With EAM (force field), we obtain for Co3Ag4Cu [P2/m] (+0.5% biaxial strain in the (001) plane) a volume of 14.5 Å³ per atom.
With BEEF-vdW, we obtain for Zr4C2NO [No. 74] (remark: doubtful: it includes the strain energy of another functional's geometry) an energy relative to the Cmmm order of -20.54 meV/atom.
Calculations on Ti2CoPtSi2 [No. 160] with r2SCAN yield a bulk modulus of 162 GPa.
Calculations on Ti3VN4 [No. 65] ((001) in-plane biaxial strain of -2.25%, no out-of-plane cell relaxation) with rMS-RPBEl yield a calculated band gap of 0.00 eV.
With LDA, we obtain for C10H6B2F4N4 [No. 12] (under 4 GPa pressure) (remark: doubtful) a hole mass (harmonic mean over directions) of 3.889 m_e.
With r2SCAN, we obtain for TaVIr10 [Imm2] (+1.2% biaxial strain in the (001) plane) a density of states within about 0.4 eV of the Fermi level of 0.864 states/eV per atom, an energy relative to the unstrained cell of 8.098 meV/atom and a mean in-plane stress, positive in tension of 7.393 GPa.
With MACE-MPA-0 (machine-learned potential), we obtain for Hf5C4O [No. 166] (with the lattice vectors of Ti5C4O) an elastic constant C44 of 323.2 GPa, a Poisson's ratio (Hill average) of 0.290, a longitudinal speed of sound in a polycrystal of 7.534 km/s, a transverse speed of sound in a polycrystal of 4.096 km/s and an elastic Debye temperature of 628.3 K.
Calculations on CrAl [No. 227] (+3% isotropic strain within the (110) plane) with PBEsol+DMFT yield a calculated band gap of 0.00 eV.
Calculations on Co3Ni2 [P4/mmm] with PBEsol yield a volume of 10.4 Å³ per atom.
Calculations on MgCu5S5Se [No. 156] (-1.5% isotropic strain within the (0001) plane) with MACE-MPA-0 (machine-learned potential) yield an energy relative to the unstrained cell of 3.075 meV/atom and a mean in-plane stress, positive in tension of -1.687 GPa.
With rev-vdW-DF2, we obtain for WTa2S4Se2 [No. 187] (-3% isotropic strain within the (0001) plane) a volume of 19.2 Å³ per atom.
With HSE06, we obtain for WNi7 [No. 225] (uniaxial strain ∥ [111]: +2.4%, transverse dimensions constant) a density of states within about 0.2 eV of the Fermi level of 0.303 states/eV per atom and a spin polarisation near the Fermi level of -51.49 %.